First-principles data

Ga1 Pt1 V6 (Pm-3, No. 200), Zn_Ga defect, sublattice concentration 1/4 / r2SCAN+SOC / density of states N(E) averaged over approximately EF ± 0.4 eV 1.093 states/eV per atom